Crystal  Symmetry  System  Theory  Remark  Theoretical energy gap [eV]
Ta2Mo5  R-3m  (10-11) surface, 11.4 Å film  HSE12s  -  0.0
Co2Pt2NiAl  -  thin film exposing the (110) face, ca. 8 Å thick, outermost aluminum exchanged for copper  DFT (PBEsol)  -  0.0
YInSeS2  Cm, #8  -  AK13  -  1.4
Nb2V3Mo2  R-3m, #166  -  DFT (PBEsol)  -  0.0
PbSbO2I  -  thin film exposing the (110) face, about 11 Å thick, orientation given in the ordered crystal's axes, with chlorine in place of the outermost iodine  PBEsol+D3(BJ)  -  2.4
BaCaZnAs2  Cmc2_1, #36  -  GLLB-SC  -  1.4
Mg2CdZnO4  Cm, #8  (010) face, d_slab = 6.7 Å  HSE06 hybrid DFT  -  3.2
Li4SnSiS6  P1, #1  -  HSE06 hybrid DFT  -  3.6
Rb2In2Se3S  Pm  -  MN15  -  3.0
MnFe8  I4/mmm, #139  (110) face, d_slab = 11.8 Å  WC  -  0.0
SrInP  P4/nmm, #129  -  HSE12  -  0.0
chalcopyrite LiAlTe2  -  (110) face, d_slab = 11.2 Å  HSE06 hybrid DFT  -  2.9
Sc3PtNi2  P4/mmm, #123  (101) face, d_slab = 12.0 Å  HISS  -  0.0
Ir8Cu  I4/mmm, #139  (110) face, d_slab = 17.2 Å  HSE06 hybrid DFT  -  0.0
TiTaSn  -  thin film exposing the (001) face, ca. 7 Å thick, outermost tin exchanged for aluminum  HISS  -  0.0
Zr2Ta3Si4  P21/c  (010) surface, 10.2 Å film  vdW-DF3-opt1  -  0.0
TaAu2Cu  P4/mmm  (110) surface, 8.2 Å film  r2SCAN meta-GGA  -  0.0
MgBeGe2P4  I-4, #82  -  r2SCAN meta-GGA  -  1.5
Mg3La4Sc  P4/mmm, #123  -  HSE06 hybrid DFT  -  0.0
Pt3TeS4Se  R3  sheet, 2 layers  vdW-DF-cx  -  0.6
In2AlAsSb2  I-4m2  (100) surface, 4.4 Å film  HSE06 hybrid DFT  -  1.6
CuNiSbS3  P212121  (001) surface, 12.1 Å film  HSE06 hybrid DFT  -  1.8
NiAuSn2  Pmmn, #59  (100) face, d_slab = 5.8 Å  DFT (PBEsol)  -  0.0
ScHfGe4  Amm2  (010) surface, 11.4 Å film  HSE06 hybrid DFT  -  0.0
GdPd2In  Fm-3m, #225  (110) face, d_slab = 4.8 Å  PBEsol+SOC  -  0.0
V2Ti2O7  P-1, #2  (010) face, d_slab = 5.0 Å  HSE06 hybrid DFT  -  2.8
FeTi2O5  Cmcm, #63  (001) face, d_slab = 15.0 Å  HLE16  -  0.4
MgSc2Au4In  -  thin film exposing the (11-20) face, ~12 Å slab cut parallel to {110} of the cubic parent structure, with Sn occupying the outermost In sites  HSE06 hybrid DFT  -  0.0
Ti5Ni7  P-3m1  (10-10) surface, 12.4 Å film  HISS  -  0.0
MgLaNi2Si2  P-3m1, #164  (11-20) face, d_slab = 6.1 Å  PBEsol+DMFT  -  0.0
Ca5Au4Ge  P4/mmm, #123  (110) face, d_slab = 5.0 Å  HISS  -  0.0
VFePt2  Pmmn, #59  -  DFT (PBEsol)  doubtful  0.0